Calculated properties

[EAM (force field)] Al5Ni3 (P4/mmm), -1% (001) biaxial strain (remark: doubtful: it relaxed to a cell whose proportions differ from the given one's by over 8%): volume = 12.4 Å3/atom
[DFT-PBEsol] In3Ru (P42/mnm), +2.4% (001) biaxial strain: volume = 22.3 Å3/atom